Calculated properties

pristine Cu(111), reaction Hf(OtBu)4 → C16H35HfO4* + H* (by C-H scission; Hf(OtBu)4 = tetrakis(tert-butoxo)hafnium) at a full inhibitor layer of butanethiol (bound by BuSH → C4H9S* + ½ H2; 6.1 per nm²), supercell area 1.48 nm², p$_{gas}$ = 10 Pa / transition-state theory on rev-vdW-DF2//r²SCAN+rVV10 (remark: not checked against measurements; a surface atom is drawn up, over an unknown barrier; from a constrained structure, not a true saddle; the final products' energy is unknown; with estimated vibrations) / log10(r$_{net}$ / s⁻¹) per site at 150 °C, competing reactions neglected -48.6 / log10(r$_{net}$ / s⁻¹) per site at 250 °C, competing reactions neglected -40.4 / log10(r$_{net}$ / s⁻¹) per site at 350 °C, competing reactions neglected -34.7
a free-standing (010) film of 7 cation layers cut from polar orthorhombic (Pca21) HfO2, polar axis c, bare / r²SCAN+rVV10 (remark: not checked against measurements) / layer-averaged bond length for cation layer 7 (layer 1 at the face with the higher vacuum level) 2.056 Å
Si(100)-(2×1), with one H on each dimer atom, etch step H2O2(g) → H2O (near the surface, with no covalent bond to it) + O (on the site's own Si and its neighbour Si), with the surface's Si-Si (the named bond) parted (the first reaction of H2O2 near the Si-Si dimer bond of (*Si)2(*SiH)Si(OH)), 1.18 nm² cell / transition-state theory on RPBE//r²SCAN+rVV10 (remark: r2SCAN+rVV10 missed its lab check on barriers; another bond may react more easily) / log10 of the rate per empty site in s⁻¹ for gas-phase reactant at 1 Torr crossing the barrier at 25 °C -10.8 / log10 of the rate per empty site in s⁻¹ for gas-phase reactant at 1 Torr crossing the barrier at 250 °C -5.5 / log10 of the rate per empty site in s⁻¹ for gas-phase reactant at 1 Torr crossing the barrier at 600 °C -2.5
hexagonal zirconium (P6$_3$/mmc), interstitial N atom, 1 bar N$_2$ atmosphere, in the absence of compound formation / RPBE on rescaled r²SCAN geometries (remark: the same calculation in r2SCAN missed its lab check on heats of solution; beyond the dilute limit, so only a formal value) / log₁₀ solubility of N (N/host atomic ratio) at 100 °C 40.7 / log₁₀ solubility of N (N/host atomic ratio) at 400 °C 20.6 / log₁₀ solubility of N (N/host atomic ratio) at 800 °C 11.4
an isolated pair of neutral Li and As atoms, lowest electronic state found, relative to the separate atoms / scalar-relativistic MP2 (remark: not checked against measurements) / energy relative to the separated atoms at R = 1.4 Å 5.370 eV / energy relative to the separated atoms at R = 1.5 Å 3.616 eV / energy relative to the separated atoms at R = 1.6 Å 2.123 eV / energy relative to the separated atoms at R = 1.8 Å 0.339 eV / energy relative to the separated atoms at R = 2 Å -0.787 eV
aluminum arsenide, interstitial Fe atom, neutral defect with 2 unpaired electrons, concentration 1 × 10²⁰ cm⁻³, T = 300 K, RTA / HSE06 (partly with r²SCAN force constants) + T-matrix and Boltzmann transport (remark: the same calculation in r2SCAN missed its lab check; leaves out scattering by the defect's spin or reorientation) / frequency below which phonons carry 50% of the heat 1.9 THz / phonon MFP Λ at κ$_{cum}$/κ$_L$ = 50% 270 nm
tetragonal (P42/nmc) Hf$_{0.5}$Zr$_{0.5}$O$_2$ co-doped with Al on 6.25% and Si on 3.12% of the cation sites, with compensating vacancies on 1.56% of the O sites, stress-free, Zr$_{15}$Hf$_{14}$Al$_2$SiO$_{63}$ SQS supercell, one configuration / r²SCAN+rVV10 (remark: the tetragonal cell is distorted, and is tetragonal only on average) / Bader charge of Al (average) 2.59 e / Bader charge of Hf (average) 2.73 e / Bader charge of Zr (average) 2.69 e / Bader charge of Si (average) 3.31 e / Bader charge of O (average) -1.38 e
tetragonal CaCu$_4$P$_2$ (P4$_2$/mnm), relaxed using the r2SCAN functional / r²SCAN + Boltzmann transport with a constant relaxation time (remark: this method missed its lab check on Hall coefficients for a constant mean free path; so anisotropic that a polycrystal's value can lie far from the mean) / normal Hall coefficient at 295 K (low field along a, negative for n-type conduction) 4.28 ×10⁻¹⁰ m³/C / low-field ordinary Hall coefficient R$_H$ at 295 K for B ∥ c -20.7 ×10⁻¹⁰ m³/C / orientationally averaged weak-field ordinary Hall coefficient at 295 K -4.05 ×10⁻¹⁰ m³/C